compound  space group  theory  remark  ΔEf [eV atom⁻¹]  expt.
SrNiGa3  I4mm  HSE  doubtful: it includes the strain energy of another functional's geometry  -0.44  -
bismuth oxide (Bi2O3)  P31c  BLYP+D3(BJ)  doubtful: it includes the strain energy of another functional's geometry  -1.26  Bi2O3 (P21/c): formation enthalpy -577 kJ/mol, or -1.196 eV/atom (298 K)
Zr-Co-Ga compound ZrCoGa  P-62m  r²SCAN  -  -0.53  -
strontium lanthanum copper arsenide (SrLaCu2As2)  P-3m1  SG4  doubtful: it includes the strain energy of another functional's geometry  -0.87  -
CoPdNi4  P3m1  r²SCAN  doubtful: it includes the strain energy of another functional's geometry  0.06  -
cesium potassium vanadium nitride (Cs3KV4N8)  P-4m2  GGA-PBEsol  -  -0.88  -
SrCa2Au3  P4/mmm  r2SCAN+SOC  -  -0.80  -
Zr6NO2  Pnnm  MACE-MPA-0 (machine-learned potential)  -  -1.64  -